First-principles data

At the r²SCAN ΔSCF on r²SCAN+rVV10 geometries level, a surface Al atom (bonded to 5 O; 2.2 Å below the surface's top heavy atom) of bare amorphous Al2O3 (remark: one small patch, and a learned potential made the glass; its calibration, in a metal, may not carry over) shows an Al 2p3/2 binding energy (referenced to the vacuum level, calibrated to one measured line) of 80.39 eV.